[SOGGA11] Zn2SnO4 (space group I-42d, #122): cell volume per atom = 14 Å^3/atom
[HISS] Ge13C (space group I-4m2, #119), (001) in-plane biaxial strain of +2%, no out-of-plane cell relaxation: energy difference ΔE with respect to the unstrained lattice = 10.34 meV per atom, half-trace of the in-plane stress tensor (compression negative) = 3.826 GPa
[rVV10] ZrIr2SSe5 (space group Cm, #8), under an applied pressure of 1.5 GPa: cell volume per atom = 21 Å^3/atom
[DFT (PBEsol)] Mg5HgSe4Te2 (space group P3m1, #156): elastic stiffness c13 = 31.80 GPa, elastic stiffness c33 = 64.45 GPa, elastic stiffness c44 = 11.57 GPa, Hill-averaged Poisson ratio = 0.364, vL (polycrystal) = 3.757 km s⁻¹, polycrystalline transverse sound velocity = 1.739 km s⁻¹
[PET-OMAD-S (machine-learned potential)] Lu3Ag2Al (space group P-3m1, #164): ΔEf = -0.4 eV/atom
[MACE-MPA-0 (machine-learned potential)] LuIr4Au (space group F-43m, #216): ΔEf = -0.3 eV/atom
[DFT (PBEsol)] AlNbMo4 (space group P-3m1, #164): frequency of the lowest Γ-point optical mode (negative values denote imaginary frequencies) = 161.0 1/cm
[hybrid DFT (HSE06)] ZrCu3 (space group P63/mmc, #194): mean density of states in a window of roughly ±0.2 eV centred on EF = 0.655 states/eV per atom
[LAK] Mg8Ir2MnCu (space group P422, #89) (remark: not the ground state; doubtful: it includes the strain energy of another functional's geometry): ΔEf = -0.2 eV/atom
[SevenNet-0 (machine-learned potential)] VNi6Bi (space group P4/mmm, #123), (001)-plane biaxial strain: -1%: frequency of the lowest Γ-point optical mode (negative values denote imaginary frequencies) = 65.03 1/cm
[DFT (PBEsol)] Sc2GaN3 (space group Immm, #71), (001)-plane biaxial strain: +2.4%: calculated Eg^dir = 1.773 eV
[r2SCAN+D3(BJ)-ATM] Al3GaO4 (space group C2): static dielectric constant ε0 = 10